DFT results

crystal, symmetry, case, method, remark, result
Ir3Cu5, #99, -, SevenNet-l3i5 (machine-learned potential), -, lowest q = 0 optical phonon frequency ν_opt (minus sign if imaginary) 89.42 cm-1
ScGaInYN4, Pm, -, DFT (PBEsol), -, lowest q = 0 optical phonon frequency ν_opt (minus sign if imaginary) 86.31 cm-1; ε∞ (isotropic average) 6.771; n∞ (orientational average) 2.602
Ga6BAs7, #160, -, MACE-MPA-0 (machine-learned potential), -, lowest q = 0 optical phonon frequency ν_opt (minus sign if imaginary) 33.54 cm-1
K2CaH4, #139, -, DFT-LDA, -, lowest q = 0 optical phonon frequency ν_opt (minus sign if imaginary) 80.81 cm-1
ScNi2, Fd-3m, at 2.5 GPa, AM05, -, lowest q = 0 optical phonon frequency ν_opt (minus sign if imaginary) 127.7 cm-1
NiPt2Cu3, #47, -, HSE12s, doubtful, lowest q = 0 optical phonon frequency ν_opt (minus sign if imaginary) -233.1 cm-1
hafnium silicon selenide, #129, -, PET-OMAD-S (machine-learned potential), -, lowest q = 0 optical phonon frequency ν_opt (minus sign if imaginary) 91.23 cm-1
SrRuFeP2, #119, -, PET-OMat-S (machine-learned potential), -, lowest q = 0 optical phonon frequency ν_opt (minus sign if imaginary) 99.71 cm-1
ZrPt6Ag, #123, -, DFT (PBEsol), -, lowest q = 0 optical phonon frequency ν_opt (minus sign if imaginary) 85.08 cm-1
BaNbP2, #166, -, DFT (PBEsol), -, lowest q = 0 optical phonon frequency ν_opt (minus sign if imaginary) 94.12 cm-1
Ti4PtGa, #97, -, PET-OMAD-S (machine-learned potential), -, lowest q = 0 optical phonon frequency ν_opt (minus sign if imaginary) 75.08 cm-1
Ca2Zn5Al2, P4/mmm, -, PET-OMAD-S (machine-learned potential), -, lowest q = 0 optical phonon frequency ν_opt (minus sign if imaginary) -50.53 cm-1
Rb2AgLuF6, Fm-3m, -, PET-MAD-S 1.6 (machine-learned potential), -, lowest q = 0 optical phonon frequency ν_opt (minus sign if imaginary) -74.74 cm-1
KUF6, #148, -, N12, -, lowest q = 0 optical phonon frequency ν_opt (minus sign if imaginary) 53.75 cm-1
Ba3SrFe2Se9, #156, -, DFT (PBEsol), not the ground state, lowest q = 0 optical phonon frequency ν_opt (minus sign if imaginary) -63.09 cm-1
Ca2CoZn2, Immm, -, PET-OMat-S (machine-learned potential), -, lowest q = 0 optical phonon frequency ν_opt (minus sign if imaginary) 48.81 cm-1
YInPt2O7, Imma, -, SevenNet-l3i5 (machine-learned potential), -, lowest q = 0 optical phonon frequency ν_opt (minus sign if imaginary) 87.84 cm-1
B3AlNAs3, #156, -, GFN1-xTB (tight binding), -, lowest q = 0 optical phonon frequency ν_opt (minus sign if imaginary) -330.4 cm-1
Ti6N6TeS2, #162, -, DFT (PBEsol), -, lowest q = 0 optical phonon frequency ν_opt (minus sign if imaginary) -101.2 cm-1
Y2FeCo3, #166, -, PET-OMat-S (machine-learned potential), -, lowest q = 0 optical phonon frequency ν_opt (minus sign if imaginary) 109.6 cm-1
TiNb3CN3, #156, -, PET-OMAD-S (machine-learned potential), -, lowest q = 0 optical phonon frequency ν_opt (minus sign if imaginary) 110.7 cm-1
RbGdTe2, R-3m, -, DFT (r2SCAN), -, lowest q = 0 optical phonon frequency ν_opt (minus sign if imaginary) 64.03 cm-1
AgNi2IO6, R3, -, DFT (PBEsol), not the ground state, lowest q = 0 optical phonon frequency ν_opt (minus sign if imaginary) 87.70 cm-1
MnAg2, #12, -, SevenNet-0 (machine-learned potential), -, lowest q = 0 optical phonon frequency ν_opt (minus sign if imaginary) 63.13 cm-1
Mn7Os, #139, -, SevenNet-0 (machine-learned potential), -, lowest q = 0 optical phonon frequency ν_opt (minus sign if imaginary) 91.35 cm-1
Ta2Re4Mo, C2/m, -, MACE-MPA-0 (machine-learned potential), -, lowest q = 0 optical phonon frequency ν_opt (minus sign if imaginary) 99.81 cm-1
C8H7BrO2, #2, P = 8 GPa, rVV10, -, lowest q = 0 optical phonon frequency ν_opt (minus sign if imaginary) 72.80 cm-1
Mo4Co3Pt3, P3m1, -, MACE-MPA-0 (machine-learned potential), -, lowest q = 0 optical phonon frequency ν_opt (minus sign if imaginary) -54.63 cm-1
CoCu3, #65, -, PET-OMat-S (machine-learned potential), -, lowest q = 0 optical phonon frequency ν_opt (minus sign if imaginary) 117.6 cm-1
Ta4Mo3, #160, -, EAM (force field), -, lowest q = 0 optical phonon frequency ν_opt (minus sign if imaginary) 104.0 cm-1
CoNiAl, #156, -, DFT (PBEsol), -, lowest q = 0 optical phonon frequency ν_opt (minus sign if imaginary) 76.88 cm-1
Li2NiIn, F-43m, -, DFT (r2SCAN), -, lowest q = 0 optical phonon frequency ν_opt (minus sign if imaginary) 154.1 cm-1